Computed values

Q: What does r2SCAN shifted to the HSE06 gap give for Cu2(SeO3)2·H2O (P21/c)?
A: The long-wavelength limit of the optical refractive index n∞ is 1.86, the electronic contribution to the dielectric constant is 3.46, the refractive index n (λ = 589 nm) is 1.90, the Δn (long-wavelength limit) is 0.124, the optical birefringence at 589 nm is 0.141 and the Abbe value is 25.

Task: estimate the r2SCAN+rVV10 shifted to the HSE06 gap result for FrNaBr2 (P4/nmm).
Answer: long-wavelength limit of the optical refractive index n∞ 1.67, electronic contribution to the dielectric constant 2.78, refractive index n (λ = 589 nm) 1.69, Δn (long-wavelength limit) 0.004, optical birefringence at 589 nm 0.005 and Abbe value 36

Q: What does r2SCAN+U shifted to the HSE06 gap give for MnAl₂Sb₂P₆O₂₄ (#14)?
A: The long-wavelength limit of the optical refractive index n∞ is 1.63, the electronic contribution to the dielectric constant is 2.65, the refractive index n (λ = 589 nm) is 1.64, the Δn (long-wavelength limit) is 0.014, the optical birefringence at 589 nm is 0.014 and the Abbe value is 63.

Task: estimate the r2SCAN shifted to the HSE06 gap result for WTiZnO₆ (#163).
Answer: long-wavelength limit of the optical refractive index n∞ 2.31, electronic contribution to the dielectric constant 5.36, refractive index n (λ = 589 nm) 2.40, Δn (long-wavelength limit) 0.189, optical birefringence at 589 nm 0.206 and Abbe value 20

Q: What does r2SCAN shifted to the HSE06 gap+SOC give for WBiO₄F (#12)?
A: The long-wavelength limit of the optical refractive index n∞ is 1.92, the electronic contribution to the dielectric constant is 3.68, the refractive index n (λ = 589 nm) is 1.97, the Δn (long-wavelength limit) is 0.017, the optical birefringence at 589 nm is 0.023 and the Abbe value is 27.

Q: What does r2SCAN shifted to the HSE06 gap give for chalcopyrite Ga₂AsP?
A: The long-wavelength limit of the optical refractive index n∞ is 3.11, the electronic contribution to the dielectric constant is 9.66, the refractive index n (λ = 589 nm) is 3.56, the Δn (long-wavelength limit) is 0.003, the optical birefringence at 589 nm is 0.006 and the direct absorption edge (α = 1 μm⁻¹) is 2.11 eV.

Q: What does r2SCAN shifted to the HSE06 gap+SOC give for BePbK₂Br₆ (#146)?
A: The long-wavelength limit of the optical refractive index n∞ is 1.79, the electronic contribution to the dielectric constant is 3.20, the refractive index n (λ = 589 nm) is 1.84, the Δn (long-wavelength limit) is 0.073, the optical birefringence at 589 nm is 0.084 and the Abbe value is 19.

Q: What does r2SCAN shifted to the HSE06 gap give for PbNaRbF₆ (#149)?
A: The long-wavelength limit of the optical refractive index n∞ is 1.42, the electronic contribution to the dielectric constant is 2.01, the refractive index n (λ = 589 nm) is 1.43, the Δn (long-wavelength limit) is 0.011, the optical birefringence at 589 nm is 0.012 and the Abbe value is 49.

Task: estimate the r2SCAN+rVV10 shifted to the HSE06 gap result for SnCs₄O₄ (#14).
Answer: long-wavelength limit of the optical refractive index n∞ 1.79, electronic contribution to the dielectric constant 3.20, refractive index n (λ = 589 nm) 1.83, Δn (long-wavelength limit) 0.014, optical birefringence at 589 nm 0.016 and Abbe value 30

Q: What does r2SCAN+rVV10 shifted to the HSE06 gap give for beta-ZrNI?
A: The long-wavelength limit of the optical refractive index n∞ is 2.61, the electronic contribution to the dielectric constant is 6.84, the refractive index n (λ = 589 nm) is 2.79, the Δn (long-wavelength limit) is 0.020, the optical birefringence at 589 nm is 0.013 and the direct absorption edge (α = 1 μm⁻¹) is 2.88 eV.

Task: estimate the r2SCAN shifted to the HSE06 gap result for ReLi₂O₃ (#167).
Answer: long-wavelength limit of the optical refractive index n∞ 2.53, electronic contribution to the dielectric constant 6.38, refractive index n (λ = 589 nm) 2.83, Δn (long-wavelength limit) 0.252, optical birefringence at 589 nm 0.340 and direct absorption edge (α = 1 μm⁻¹) 2.80 eV

Task: estimate the r2SCAN+rVV10 shifted to the HSE06 gap result for Ag₂TlNaTe₂ (#164).
Answer: long-wavelength limit of the optical refractive index n∞ 3.17, electronic contribution to the dielectric constant 10.0, refractive index n (λ = 589 nm) 3.47, Δn (long-wavelength limit) 0.449, optical birefringence at 589 nm 0.266 and direct absorption edge (α = 1 μm⁻¹) 1.09 eV